{"compound": "(10-11)-oriented rhombohedral Fe5Co2 surface", "space_group": "R-3m", "system": "10.1 Å thick film", "method": "MACE-MPA-0 (machine-learned potential)", "surface energy [J/m^2]": 2.87}
{"compound": "Cs3K2AuAs2", "space_group": "R-3m", "system": "(11-20) surface, 8.9 Å film", "method": "N12", "remark": "doubtful: it includes the strain energy of another functional's geometry", "surface energy [J/m^2]": 0.26}